crystal; space group; system; theory; remark; result; observed
B2 ScAl; Pm-3m, No. 221; In(Al), substituted fraction x = 1/16; SevenNet-0 (machine-learned potential); -; substitution energy E_sub 0.10 eV; -
cubic NaAg₂; Fd-3m, No. 227; Hᵢ⁰, supercell of 24 atoms, under silver-rich conditions; r²SCAN; -; energy of formation 0.46 eV; -
CaF2-type NiSi₂(110); -; 5.8 Å slab; revPBE; -; DOS within ~0.2 eV of EF 0.507 states/eV per atom; -
hexagonal TiCoSi(10-10); P-62m, No. 189; 15.6 Å slab; PBE; -; WF 3.90 eV; -
MoGe₂; -; film, in (001) orientation,, ≈12-Å-thick layer; r²SCAN; -; WF 4.54 eV; -
R-MnO₂; -; -; PBEsol; not the ground state; heat of formation -1.74 eV/atom; formation enthalpy -520.1 kJ/mol (orthorhombic, 298 K)
Heusler VMn₂Al(110); Fm-3m, No. 225; 4.1 Å slab; r²SCAN; doubtful; net magnetic moment μ 0.90 μ_B/atom; -
rock-salt SrSe(110); Fm-3m, No. 225; 6.6 Å slab; r²SCAN; -; "mean NN distance 3.086 Å; geometric slab thickness excluding atomic radii 4.413 Å; shortest interatomic distance 3.042 Å"; -
orthorhombic HfWO₅; Pmma, No. 51; Hf(W)⁰, 28-atom simulation cell, with respect to the elemental phases; r²SCAN; doubtful: it includes the strain energy of another functional's geometry; energy of formation -0.37 eV; -
Ge3N4; I-43d; O substituting for N, 1 in 16; PBEsol; -; "length of lattice vector a 6.853 Å; ⟨dNN⟩ (dopant site, 3-fold coordination) 1.932 Å; volume change per atom 1.789 %"; -
rhombohedral Ca₂N(11-20); R-3m, No. 166; 9.0 Å slab; r²SCAN; -; DOS within ~0.2 eV of EF 0.318 states/eV per atom; -
ZnSe; -; Zn(Se)⁰, supercell size: 32 atoms; PBE+D3(BJ); doubtful: a missing or small moment may come from starting with too little spin, or none; "net μ_spin per cell 0.000 μ_B; largest single-site spin moment (m_max) 0.000 μ_B"; -
cubic ordered Rb₀.₅K₀.₅ZnF₃; Fm-3m, No. 225; -; PBEsol; -; CBM effective mass 0.42 mₑ; -
ordered InAlSe₁.₅Te₁.₅; -; Br(Te) (next to 1 Al and 2 In) in a sheet, substituted fraction x = 1/6; BLYP; -; WF 4.50 eV; -
rhombohedral Mg₂BeCd₂Te₅(11-20); R3m, No. 160; 4.5 Å slab; PBE; -; computed band gap 2.46 eV; -
tetragonal HfNbCN(110); P4/mmm, No. 123; 9.0 Å slab; PBE; -; WF 3.00 eV; -